monoclinic HfO2 in P21/c, Ba on Hf's site next to interstitial F, in its lowest form at each charge | HSE (remark: not checked against measurements) | defect relaxation volume in charge state -3 at E$_{F}$ = E$_{VBM}$: 23.9 Å³ | relaxation volume at charge -3, Fermi level at the bottom of the conduction band: 23.7 Å³ | dE_f/dε_∥ ((001) biaxial strain, tension positive, charge state -3, E$_{F}$ = E$_{VBM}$): -410 meV/% | formation energy change per unit tensile strain under [100] uniaxial stress, q = -3, E$_{F}$ at the valence band maximum: -206 meV/%
4H-SiC in P63mc, Si on C's site next to a vacancy of C, in its lowest form at each charge | DD-r²SCAN (remark: not checked against measurements) | defect relaxation volume in charge state +1 at E$_{F}$ = E$_{VBM}$: 13.3 Å³ | relaxation volume at charge +1, Fermi level at the bottom of the conduction band: 13.8 Å³ | dE_f/dε_∥ ((001) biaxial strain, tension positive, charge state +1, E$_{F}$ = E$_{VBM}$): -324 meV/% | lowest slope of formation energy vs. tensile strain among defect orientations, uniaxial stress along [100], charge +1, Fermi level at the valence band maximum: -205 meV/% | max. dE_f/dε over orientations (uniaxial stress ∥ [100], tensile ε > 0, q = +1, E$_{F}$ = E$_{VBM}$): -16 meV/%
alpha-Al$_{2}$O$_{3}$, interstitial copper adjacent to substitutional lanthanum on the aluminum site, ground-state configuration in each charge state | r²SCAN (remark: not checked against measurements) | defect relaxation volume in charge state +1 at E$_{F}$ = E$_{VBM}$: 29.0 Å³ | relaxation volume at charge +1, Fermi level at the bottom of the conduction band: 37.0 Å³ | dE_f/dε_∥ ((001) biaxial strain, tension positive, charge state +1, E$_{F}$ = E$_{VBM}$): -725 meV/% | formation energy change per unit tensile strain under [100] uniaxial stress, q = +1, E$_{F}$ at the valence band maximum: -256 meV/%
wurtzite AlN in P63mc, Ga on Al's site next to Hf on Al's site, in its lowest form at each charge | r²SCAN (remark: not checked against measurements) | defect relaxation volume for q = 0: 11.5 Å³ | slope of the defect formation energy versus biaxial strain in the (001) plane (tensile positive) for charge state 0: -232 meV/% | dE_f/dε for uniaxial stress ∥ [100] (ε > 0 in tension, q = 0, min. over orientations): -87 meV/% | strain derivative of the defect formation energy for uniaxial stress along [100] (tensile strain positive), charge state 0, maximum over defect orientations: -73 meV/%